Calculated properties

formula  space group  theory  volume [Å³/atom]
Rb$_3$TcCl$_7$  Cm, no. 8  r2SCAN+rVV10  30.6
Ti$_3$Ru$_4$Zn  R-3m, no. 166  r²SCAN  14.1
ScCrC2  P63/mmc  r²SCAN  10.4
BiMnO$_2$Cl  P2$_1$/m, no. 11  r2SCAN+U+rVV10  17.7
PuTeO$_5$  Pbcm, no. 57  r2SCAN+rVV10  14.9
CoNi12Rh3  P4/mmm  r²SCAN  11.3
Y$_3$PdN  Cmcm, no. 63  r²SCAN  21.0
ScNi$_2$Ga$_3$  P6/mmm, no. 191  r²SCAN  14.5
SrAg$_2$Te$_2$  Pnma, no. 62  r2SCAN+rVV10  28.3
LiV$_2$F$_{10}$·2H$_2$O  P1, no. 1  r2SCAN+U+rVV10  10.3
PtSnSe  P2$_1$3, no. 198  r²SCAN  21.0
Hf$_2$Fe$_5$AlB$_2$  P4/mbm, no. 127  r²SCAN  11.6
Sc2Mg2AuCd3  P-4m2  r²SCAN  20.1
Pd2SnSi  Pmc21  r²SCAN  17.3
Rb2Cu2USe4  C2/m  r2SCAN+rVV10  25.9
C8H10N2O7S  P-1  r2SCAN+rVV10  9.6
Sc4Pd3Ga16  P4/mmm  r²SCAN  17.1
C$_{18}$H$_{10}$N$_4$  C2/c, no. 15  r2SCAN+rVV10  10.4
Rb$_2$KTlCl$_6$  P2$_1$/c, no. 14  r2SCAN+rVV10  31.2
PuIBrCl  Imm2  r2SCAN+rVV10  36.7
Cd$_2$TeO$_5$  C2/c, no. 15  r²SCAN  12.9
Y$_2$NiAuGa$_4$  Amm2, no. 38  r²SCAN  18.0
Cu2NiSe4  P-1  r²SCAN  17.9
Na2GeAs2  Ibam  r2SCAN+rVV10  24.7